Simulation summary

We ran r2SCAN-D4//ωB97X-D3(BJ) on the gas-phase electron-impact dissociative ionization e + GaBr<sub>3</sub>(C<sub>2</sub>H<sub>4</sub>) → GaBr<sub>2</sub>(C<sub>2</sub>H<sub>4</sub>)⁺ + Br + 2e (remark: not checked against measurements) and found that its reaction threshold energy from thermochemistry at 0 K is 10.49 eV.
We ran ωB97M-V//ωB97X-D3(BJ) on the gas-phase dissociative ionization e⁻ + BH2(NMe3) → BH(NMe3)⁺ + H + 2 e⁻ (remark: not checked against measurements) and found that its reaction threshold energy from thermochemistry at 0 K is 9.77 eV.
When the gas-phase dissociative electron attachment e⁻ + AlCl2(NHMe) → AlCl(NHMe)⁻ + Cl is calculated with ωB97M-V//ωB97X-D3(BJ) (remark: not checked against measurements), the reaction threshold energy from thermochemistry at 0 K is 3.37 eV.
When the gas-phase dissociative ionization e⁻ + Ru(PhEt)(dmbd) → Ru(dmbd) + PhEt⁺ + 2 e⁻ (PhEt: ethylbenzene, dmbd: 2,3-dimethylbutadiene) is calculated with B2GP-PLYP-D3(BJ)//ωB97X-D3(BJ) (remark: not checked against measurements), the reaction threshold energy from thermochemistry at 0 K is 12.27 eV.
We ran r2SCAN-D4//ωB97X-D3(BJ) on the ionizing electron collision that splits a free CBr molecule to give Br + C⁺ + 2e (remark: not checked against measurements) and found that its reaction threshold energy from thermochemistry at 0 K is 15.26 eV.
When dissociative electron attachment to gas-phase Al(CF<sub>3</sub>)Cl<sub>2</sub> yielding Al(CF<sub>3</sub>)Cl⁻ + Cl is calculated with r2SCAN-D4//ωB97X-D3(BJ) (remark: not checked against measurements), the reaction threshold energy from thermochemistry at 0 K is 2.73 eV.
When the gas-phase dissociative ionization e⁻ + NiCl2(OMe2) → NiCl(OMe2)⁺ + Cl + 2 e⁻ is calculated with PBE0-D3(BJ)//ωB97X-D3(BJ) (remark: not checked against measurements), the reaction threshold energy from thermochemistry at 0 K is 10.92 eV.
When the gas-phase ion-pair formation e⁻ + SnH2(tBu) → SnH2⁻ + tBu⁺ + e⁻ is calculated with ωB97M-V//ωB97X-D3(BJ) (remark: not checked against measurements), the reaction threshold energy from thermochemistry at 0 K is 6.80 eV.
We ran PBE0-D3(BJ)//ωB97X-D3(BJ) on the gas-phase dissociative ionization e⁻ + CH2=CMeCOOMe → CH3C(CH2)C(O)OCH2⁺ + H + 2 e⁻ (parent molecule: methyl methacrylate) and found that its reaction threshold energy from thermochemistry at 0 K is 11.22 eV.
We ran r2SCAN-D4//ωB97X-D3(BJ) on the gas-phase dissociative electron attachment e⁻ + TaMeCl4 → TaCl4 + CH3⁻ (remark: not checked against measurements) and found that its reaction threshold energy from thermochemistry at 0 K is 2.39 eV.
When the gas-phase dissociative electron attachment e⁻ + Ti(MeCp)F3 → TiF3⁻ + MeCp is calculated with r2SCAN-D4//ωB97X-D3(BJ) (remark: not checked against measurements), the reaction threshold energy from thermochemistry at 0 K is 2.40 eV.
We ran PBE0-D3(BJ)//ωB97X-D3(BJ) on the gas-phase reaction e + SiH<sub>2</sub>(PH<sub>3</sub>) → PH<sub>3</sub>⁺ + SiH<sub>2</sub> + 2e (remark: not checked against measurements) and found that its reaction threshold energy from thermochemistry at 0 K is 10.94 eV.